Simulation summary

Ga$_{2}$Sc$_{2}$AlN$_{5}$ (space group R3m, #160), at a pressure of 3 GPa / DD-r2SCANH / calculated smallest direct gap 2.675 eV
BaLaH$_{5}$ (space group C2/c, #15) / evGW@r2SCAN / calculated smallest direct gap 4.712 eV
zinc-blende AlAs (space group F-43m) / SCAN / calculated smallest direct gap 2.545 eV [lab value: smallest direct gap 3.02 eV (298 K, at zone centre)]
CsNaOsO4 (space group I-4) / DD-r2SCANH / calculated smallest direct gap 5.035 eV
AlPS2Se2 (space group C2) / N12 / calculated smallest direct gap 1.859 eV
chalcopyrite copper aluminium diselenide / DD-PBE0 / calculated smallest direct gap 2.099 eV [lab value: band gap 2.6 eV]
Ba4PTe2I (space group I4/mmm) / PBE0+SOC / calculated smallest direct gap 2.168 eV
M'-type lutetium orthotantalate, using the InTaO$_{4}$ cell parameters / TASK / calculated smallest direct gap 5.514 eV
TiSiC$_{2}$ (space group R3m, #160), -1% equibiaxial strain in (0001) / GGA-PBEsol / calculated smallest direct gap 1.077 eV
NH4At (space group Imm2) / HSE06 hybrid DFT / calculated smallest direct gap 3.895 eV
AlB$_{2}$P$_{2}$Sb (space group P3m1, #156), using the GaB$_{2}$P$_{2}$Sb cell parameters / DFT-LDA / calculated smallest direct gap 0.774 eV
Pb$_{3}$SnSe$_{4}$ (space group P4/mmm, #123) / HISS / calculated smallest direct gap 0.307 eV